Calculated properties

SiO₂(101) (α-cristobalite, single SiOH: 4.9 nm⁻²), surface O atom (bonded to H and Si, and to Hf of the adsorbate; level with the adsorbate-free surface's top heavy atom) beside the adsorbed product of the step O-Hf(NEtMe)3* + H2O → O-Hf(NEtMe)2(OH)* + HNEtMe (earlier: Hf(NEtMe)4 binds at O-H and loses NEtMe as HNEtMe), coverage = 0.61/nm2 by PBEsol ΔSCF on r2SCAN+rVV10 geometries (remark: its lab check passed, but had no case like this; the product may have lower forms) -> O 1s binding energy (referenced to the vacuum level of the adsorbate-free surface, calibrated to one measured line) 538.84 eV, O 1s binding energy shift relative to the substrate peak 0.90 eV